RPBE predicts that O at a vacancy of Cu near Cu on Al's site in Al3Cu2 [P-3m1, trigonal] (replacing one 2d Al atom) (remark: not checked against measurements) has a formation energy relative to that of interstitial O next to a vacancy of Al, vacancy on the 2d Al site of -1.25 eV.